First-principles data

Within DFT (r2SCAN), electron self-trapping in magnesium chromate(VI) (MgCrO4) (Cmcm, No. 63) is found to have an energy gain of the trapped state over the delocalized state of 0.43 eV, an E_c − E_t of 1.18 eV, a lattice distortion energy of 0.75 eV and a hopping barrier of 0.19 eV.
Within DFT (r2SCAN), a self-trapped hole polaron in B2 C2 Mg1 (Cmce, No. 64) (remark: no self-trapped carrier was found) is found to have an energy gain of the trapped state over the delocalized state of 0.00 eV.